When an isolated sheet of zirconium disulfide (ZrS2) (in the unit cell of ZrSe2) is calculated with PBEsol, the E_vac − E_CBM is 5.95 eV.
As measured, SiO2 (amorphous) has an electron mass of 0.5 m_e (film, tunnelling effective mass, thermally grown thin oxide, Fowler-Nordheim tunnelling). When beta-tridymite silica (P63/mmc) (+1.2% [11-20] uniaxial strain) is calculated with r2SCAN, the conduction-band effective mass is 0.60 m0.
When tetragonal CCaFeO2 (P4/mmm) is calculated with vdW-DF-C09, the net spin moment is 0.31 Bohr magnetons per atom.
When orthorhombic Al2Ga2InP5 (Imm2) ((010)-plane biaxial strain: -2.4%) is calculated with LDA, the maximum distance from Al to its first-shell neighbors is 2.348 Å and the strain component in the direction normal to (010) is 1.694 %.